Computed values

We ran r2SCAN on HSE06 geometries on a defect pair of N substituting for O and Ga substituting for In in cubic In<sub>2</sub>O<sub>3</sub> (charge 0, spin 1/2, on the In site with 6 O at a mean 2.19 Å, about C1 symmetry, nucleus: In with 5 O at 2.17 to 2.21 Å and 1 N at 2.25 Å, 2.25 Å from the atom with the most spin) (remark: the isotropic part lacks core polarization) and found that its ¹¹⁵In isotropic hyperfine constant is -155 MHz and its axial hyperfine parameter b for indium-115 (with A∥ = a + 2b) is 2.25 MHz.